DFT results

Formula  Symmetry  Method  Remark  Result
trigonal Au7P10I  P-31m, No. 162  r2SCAN + spin-orbit coupling  The undoped crystal's own electrons and holes change the coefficient by 10 μV/K or more up to 10¹⁸ per cm³ at 600 K and up to 10¹⁹ at 900 K, and the second set's often at heavier doping and lower temperature too. Those values, of which some even have their sign reversed, hang on the gap, and on giving electrons and holes the same relaxation time. r2SCAN usually makes a gap too narrow. HSE06 gives these bands a gap of 0.83 eV  undoped a-axis Seebeck coefficient at 300 K 170 μV K⁻¹; undoped a-axis Seebeck coefficient at 600 K 26 μV K⁻¹; undoped a-axis Seebeck coefficient at 900 K -46 μV K⁻¹; intrinsic Seebeck coefficient along the c axis at 300 K -922 μV K⁻¹; intrinsic Seebeck coefficient along the c axis at 600 K -508 μV K⁻¹; intrinsic Seebeck coefficient along the c axis at 900 K -376 μV K⁻¹
orthorhombic Na2AuSb  Cmcm, No. 63  HSE06 + spin-orbit coupling  -  intrinsic Seebeck coefficient along the c axis at 300 K -274 μV K⁻¹; intrinsic Seebeck coefficient along the c axis at 600 K -111 μV K⁻¹; intrinsic Seebeck coefficient along the c axis at 900 K -99 μV K⁻¹
monoclinic Ag2CdSnSeS3  Cm, No. 8  HSE06 + spin-orbit coupling  -  thermopower S (undoped, best-conducting direction, 600 K) -353 μV K⁻¹; thermopower S (undoped, best-conducting direction, 900 K) -251 μV K⁻¹; thermoelectric power of the undoped crystal along its second-best conducting axis at 600 K -792 μV K⁻¹; thermoelectric power of the undoped crystal along its second-best conducting axis at 900 K -557 μV K⁻¹; intrinsic thermopower along the third most conductive direction at 600 K -820 μV K⁻¹; intrinsic thermopower along the third most conductive direction at 900 K -507 μV K⁻¹
orthorhombic Th2B2C3  Pnnm, No. 58  HSE06 + spin-orbit coupling  -  300 K thermoelectric power (TEP) without doping -13 μV K⁻¹; 600 K thermoelectric power (TEP) without doping -21 μV K⁻¹; 900 K thermoelectric power (TEP) without doping -27 μV K⁻¹
orthorhombic Ag2SnSe2S  Cmc2_1, No. 36  r2SCAN + spin-orbit coupling  The undoped crystal's own electrons and holes change the coefficient by 10 μV/K or more up to 10¹⁸ per cm³ at 300 K, up to 10¹⁹ at 600 K and up to 10²⁰ at 900 K, and the second set's often at heavier doping and lower temperature too. Those values, of which some even have their sign reversed, hang on the gap, and on giving electrons and holes the same relaxation time. r2SCAN usually makes a gap too narrow. HSE06 gives these bands a gap of 0.80 eV  intrinsic Seebeck coefficient along the c axis at 300 K -353 μV K⁻¹; intrinsic Seebeck coefficient along the c axis at 600 K -174 μV K⁻¹; intrinsic Seebeck coefficient along the c axis at 900 K -121 μV K⁻¹
monoclinic NiP2Se6  C2, No. 5  HSE06 + spin-orbit coupling  -  300 K thermoelectric power (TEP) without doping 429 μV K⁻¹; 600 K thermoelectric power (TEP) without doping 152 μV K⁻¹; 900 K thermoelectric power (TEP) without doping 46 μV K⁻¹
hexagonal TbIr3B2  P6/mmm, No. 191  HSE06 hybrid DFT  -  300 K thermoelectric power (TEP) without doping -5 μV K⁻¹; 600 K thermoelectric power (TEP) without doping -10 μV K⁻¹; 900 K thermoelectric power (TEP) without doping -14 μV K⁻¹
monoclinic SrP3  C2/m, No. 12  HSE06 + spin-orbit coupling  -  300 K thermoelectric power (TEP) without doping -90 μV K⁻¹; 600 K thermoelectric power (TEP) without doping -36 μV K⁻¹; 900 K thermoelectric power (TEP) without doping -26 μV K⁻¹